Simulation summary

SiIN(CH$_{3}$)$_{2}$* → SiN(CH$_{3}$)$_{2}$* + I* on the Mo/Si-terminated (110) surface of tetragonal MoSi$_{2}$ by r2SCAN+rVV10//rev-vdW-DF2 (remark: the same calculation in rev-vdW-DF2 missed its lab check; an adsorbate has partly split; the saddle has no imaginary mode on a rigid slab) → E$_{TS}$ − E$_{IS}$, with the adsorbed reactant as initial state 0.04 eV
reaction MoH2Cp2* → MoHCp2* + H* on Si-terminated Mo5Si3(110) by optB88-vdW//rev-vdW-DF2 (remark: the same calculation in rev-vdW-DF2 missed its lab check) → E$_{TS}$ − E$_{IS}$, with the adsorbed reactant as initial state 0.22 eV, apparent activation energy relative to the gas-phase reactant -1.42 eV
the reaction Ru(CH3C(CH)CHC(CH2)CH3)* → Ru* + CH3C(CH)CHC(CH2)CH3* on Ru(10-15) precovered with 13.3 O per nm², 1.35 nm² cell by optB88-vdW//rev-vdW-DF2 (remark: the same calculation in rev-vdW-DF2 missed its lab check on clean surfaces' barriers; the layer rearranges into a higher form than its reference, and a lower one may exist; the search may have missed a lower arrangement of the layer) → E$_{TS}$ − E$_{IS}$, with the adsorbed reactant as initial state 4.94 eV, activation barrier for the back reaction starting from separately adsorbed products 4.33 eV
splitting of adsorbed CO into adsorbed carbon and oxygen atoms on the molybdenum (110) surface already carrying 6.2 iodine atoms per square nanometer, slab area 1.12 × 10⁻¹⁴ cm² per cell by r2SCAN+rVV10//rev-vdW-DF2 (remark: the same calculation in rev-vdW-DF2 missed its lab check on clean surfaces' barriers; the barrier may be too high, as the path starts above the reactants' lowest state) → E$_{TS}$ − E$_{IS}$, with the adsorbed reactant as initial state 1.24 eV, activation barrier for the back reaction starting from separately adsorbed products 2.74 eV, ΔE$_{a}$,app (covered − clean), with gas-phase reference states 0.65 eV
the reaction Co(acac)3* → Co(CH3C(O)CHC(CH2)O)(acac)2* + H* on Co/Si-terminated CoSi(100) precovered with 2.6 CH3 per nm², 1.56 nm² cell, acac: acetylacetonate by optB88-vdW//rev-vdW-DF2 (remark: the same calculation in rev-vdW-DF2 missed its lab check on clean surfaces' barriers) → E$_{TS}$ − E$_{IS}$, with the adsorbed reactant as initial state 0.77 eV, ΔE$_{a}$,app (covered − clean), with gas-phase reference states 0.18 eV
the reaction NH3* → NH2* + H* on Al/Cu-terminated θ-CuAl2(101) by rev-vdW-DF2 (remark: this method missed its lab check) → E$_{TS}$ − E$_{IS}$, with the adsorbed reactant as initial state 0.94 eV, apparent activation energy relative to the gas-phase reactant 0.09 eV
reaction Co(iPr-dad)2* → Co(iPr-dad)* + iPr-dad* on Si-terminated CoSi2(111) precovered with 2.0 N(CH3)2 per nm², 1.49 nm² cell, iPr-dad: 1,4-diisopropyl-1,4-diazabutadiene by optB88-vdW//rev-vdW-DF2 (remark: the same calculation in rev-vdW-DF2 missed its lab check on clean surfaces' barriers; the barrier may be too high, as the path starts above the reactants' lowest state; DFT didn't follow the whole path) → E$_{TS}$ − E$_{IS}$, with the adsorbed reactant as initial state 1.68 eV, apparent activation energy relative to the gas-phase reactant 0.18 eV
reaction Ti(N(CH3)2)2Cl2* → Ti(CH3NCH2)(N(CH3)2)Cl2* + H* on Al-terminated Al3Ti(110) precovered with 17.1 Al per nm², slab area 1.4 × 10⁻¹⁴ cm² per cell by optB88-vdW//rev-vdW-DF2 (remark: the same calculation in rev-vdW-DF2 missed its lab check on clean surfaces' barriers) → E$_{TS}$ − E$_{IS}$, with the adsorbed reactant as initial state 1.27 eV, apparent activation energy relative to the gas-phase reactant 0.31 eV
the reaction SiH3F* → SiH3* + F* on Si/Ti-terminated Ti5Si3(0001) by optB88-vdW//rev-vdW-DF2 (remark: the same calculation in rev-vdW-DF2 missed its lab check; the program warned about an electronic state; it probably has a faster way to split) → E$_{TS}$ − E$_{IS}$, with the adsorbed reactant as initial state 0.32 eV, apparent activation energy relative to the gas-phase reactant -2.10 eV
decomposition of Al(CH$_{3}$)$_{3}$* to Al(CH$_{3}$)$_{2}$* + CH$_{3}$* on PF$_{3}$-covered Al/Rh-terminated RhAl(110) at 3.0 PF$_{3}$/nm², slab area 1.01 × 10⁻¹⁴ cm² per cell by RPBE//rev-vdW-DF2 (remark: a bond is so stretched that an adsorbate may be little more than its pieces; an adsorbed state may be short-lived; the reactant is unbound in this method, so this means little) → E$_{TS}$ − E$_{IS}$, with the adsorbed reactant as initial state 0.07 eV
elementary step N$_{2}$H$_{4}$* ⟶ NH$_{2}$NH* + H* on an Ir(111) surface precovered with hexafluoroacetylacetonate at 1.9 nm⁻², 1.61 nm² cell, hfac: hexafluoroacetylacetonate by optB88-vdW//rev-vdW-DF2 (remark: the same calculation in rev-vdW-DF2 missed its lab check on clean surfaces' barriers; the barrier may be too high, as the path starts above the reactants' lowest state) → E$_{TS}$ − E$_{IS}$, with the adsorbed reactant as initial state 1.19 eV, activation barrier for the back reaction starting from separately adsorbed products 1.06 eV
CH$_{2}$CHCC(a) → CHCHCC(a) + H(a) on RuAl(110)-Al/Ru by RPBE//rev-vdW-DF2 → E$_{TS}$ − E$_{IS}$, with the adsorbed reactant as initial state 0.23 eV
Ta(CH$_{3}$)Cl$_{2}$* → Ta(CH$_{3}$)Cl* + Cl* on the N-terminated ε-TaN(10$\bar{1}$1) surface by r2SCAN+rVV10//rev-vdW-DF2 (remark: the same calculation in rev-vdW-DF2 missed its lab check) → E$_{TS}$ − E$_{IS}$, with the adsorbed reactant as initial state 0.26 eV
reaction Al(EtCp)Cl2* → AlCl2* + (EtCp)* on Al-terminated Ni2Al3(10-11) by r2SCAN+rVV10//rev-vdW-DF2 (remark: the same calculation in rev-vdW-DF2 missed its lab check) → E$_{TS}$ − E$_{IS}$, with the adsorbed reactant as initial state 0.46 eV, apparent activation energy relative to the gas-phase reactant -2.02 eV
reaction Ni(acac)2* → Ni(CH3C(O)CHC(CH2)O)(acac)* + H* on Ni/Si-terminated NiSi(111) precovered with 7.8 Ni per nm², 1.54 nm² cell, acac: acetylacetonate by RPBE//rev-vdW-DF2 → E$_{TS}$ − E$_{IS}$, with the adsorbed reactant as initial state 1.22 eV, apparent activation energy relative to the gas-phase reactant 0.97 eV
reaction IrCl(CO)3* → Ir(CO)3* + Cl* on Si-terminated IrSi(011) (axes b < a < c) precovered with 7.6 Cl per nm², slab area 1.57 × 10⁻¹⁴ cm² per cell by RPBE//rev-vdW-DF2 (remark: a bond is so stretched that an adsorbate may be little more than its pieces; the layer rearranges into a higher form than its reference, and a lower one may exist; an adsorbed state may be short-lived; it may split as it lands; the barrier may be far too high, as the path may not begin at the reactant's lowest pose; the reactant is unbound in this method, so this means little) → E$_{TS}$ − E$_{IS}$, with the adsorbed reactant as initial state 0.99 eV
Hf(HI)NI2(ads) → HfNI2(ads) + HI(ads) on mixed-terminated (Hf/N) HfN(100) by optB88-vdW//rev-vdW-DF2 (remark: the same calculation in rev-vdW-DF2 missed its lab check; freeing the products takes more than this barrier; a reactant or product has no intact minimum) → E$_{TS}$ − E$_{IS}$, with the adsorbed reactant as initial state 0.16 eV
SiH$_{3}$CH$_{3}$(a) → SiH$_{2}$CH$_{3}$(a) + H(a) on Si-terminated t-WSi$_{2}$(112) predosed to a coverage of 6.4 Br atoms/nm², slab area 1.24 × 10⁻¹⁴ cm² per cell by r2SCAN+rVV10//rev-vdW-DF2 (remark: the same calculation in rev-vdW-DF2 missed its lab check on clean surfaces' barriers; the surface itself rearranges; the layer has a lower arrangement that the search missed) → E$_{TS}$ − E$_{IS}$, with the adsorbed reactant as initial state 0.71 eV
the reaction RuCl2(CO)3* → RuCl(CO)3* + Cl* on Ru/Si-terminated CsCl-type RuSi(110) precovered with 5.1 Cl per nm², 0.97 nm² cell by rev-vdW-DF2 (remark: this method missed its lab check on clean surfaces' barriers; the surface itself rearranges; an adsorbed state may be short-lived; the layer rearranges into a higher form than its reference, and a lower one may exist) → E$_{TS}$ − E$_{IS}$, with the adsorbed reactant as initial state 0.27 eV
reaction Al(N(CH3)2)(iPr-amd)* → Al(N(CH3)2)* + iPr-amd* on Al-terminated NiAl(100), iPr-amd: N,N'-diisopropylacetamidinate by RPBE//rev-vdW-DF2 → E$_{TS}$ − E$_{IS}$, with the adsorbed reactant as initial state 0.41 eV
decomposition of adsorbed RhCl(PF3)2 to adsorbed RhCl(PF3) and adsorbed PF3 on Rh(111) with 23.5 preadsorbed B atoms per nm², 1.57 nm² cell by RPBE//rev-vdW-DF2 (remark: the surface itself rearranges; a bond is so stretched that an adsorbate may be little more than its pieces; the layer rearranges into a higher form than its reference, and a lower one may exist; it may split as it lands; the layer has a lower arrangement that the search missed; the barrier may be far too high, as the path may not begin at the reactant's lowest pose; the search may have missed a lower arrangement of the layer) → E$_{TS}$ − E$_{IS}$, with the adsorbed reactant as initial state 0.97 eV
reaction Ni(CH2CHCH2)(Cp)* → Ni(CH2CHCH2)* + (Cp)* on Ni-terminated δ-Ni2Si(100) (axes b < a < c) by rev-vdW-DF2 (remark: this method missed its lab check; an adsorbate's ring lies on the surface, and has nearly left its metal; the saddle has no imaginary mode on a rigid slab) → E$_{TS}$ − E$_{IS}$, with the adsorbed reactant as initial state 0.27 eV
the reaction CHCHCCHCHCHC* → CCHCHCHC* + C2H2* on Pt(111) by optB88-vdW//rev-vdW-DF2 (remark: the same calculation in rev-vdW-DF2 missed its lab check) → E$_{TS}$ − E$_{IS}$, with the adsorbed reactant as initial state 1.31 eV
reaction Al(CH3)2Cl* → Al(CH3)Cl* + CH3* on Al-terminated γ-TiAl(110) precovered with 8.8 CH3 per nm², slab area 1.37 × 10⁻¹⁴ cm² per cell by rev-vdW-DF2 (remark: this method missed its lab check on clean surfaces' barriers; the surface itself rearranges; the layer rearranges into a lower form than its reference; an adsorbed state may be short-lived; the layer has a lower arrangement that the search missed; the barrier may be too high, as the path starts above the reactants' lowest state; the saddle has no imaginary mode on a rigid slab; counts from the reactant's rearranged layer; the top may be too high, as its layer is in a higher form than the reactant's; the search may have missed a lower arrangement of the layer; may include a further rebuilding of the surface; the layer is metastable; DFT didn't follow the whole path) → E$_{TS}$ − E$_{IS}$, with the adsorbed reactant as initial state 0.48 eV